Simulation summary

formula & space group & functional & result \\
\hline
Yb₆NpO₁₂ & R3̄, rhombohedral & DFT-r2SCAN & magnetic moment per atom 0.37 μB/atom \\
Cs₂SiAs₂ & Ibam, orthorhombic & r2SCAN+rVV10 shifted to the HSE06 gap & refractive index in the long-wavelength limit 2.45; electronic part of the relative permittivity (εel) 6.02; RI at 589 nm 2.75; birefringence in the long-wavelength limit 0.331; optical anisotropy Δn (589 nm) 0.527; direct absorption edge (α = 1 μm⁻¹) 2.27 eV \\
HoNiGe₂ & Cmcm, orthorhombic & DFT-r2SCAN & real part of the dielectric function at 633 nm 2.1; ε2 at 633 nm 16 \\
FeNi₄Cu₂ & C2/m, monoclinic & DFT-r2SCAN & 3d-projected electron count per Fe site in the occupied bands 6.6; DOS-weighted average of E − EF over occupied Fe 3d states -3.44 eV; 3d-projected electron count per Ni site in the occupied bands 8.9; DOS-weighted average of E − EF over occupied Ni 3d states -2.06 eV; 3d-projected electron count per Cu site in the occupied bands 9.7; DOS-weighted average of E − EF over occupied Cu 3d states -3.14 eV \\